Simulation summary

Crystal, Case, Theory, Remark, Average minority-spin Mo d-level energy in the conduction band above the valence-band edge [eV], "Minimum energy of the minority-spin Mo d band within the conduction band, measured from the valence-band edge [eV]", top of the minority-spin Mo d level in the conduction band above the valence band edge [eV], Occupancy f of the Mo-d level in the CB (minority spin) [%], Mo weight of the minority-spin Mo d level in the CB [%]
α-Ga2O3 (R-3c) with a 6.25% Mo fraction on the Ga sublattice (2.6×10²¹ cm⁻³), "periodic array of neutral dopants, at the undoped r2SCAN lattice, no spin-orbit coupling", LAK on r2SCAN geometries, not checked against measurements, 5.96, 5.72, 6.15, 0.0, 78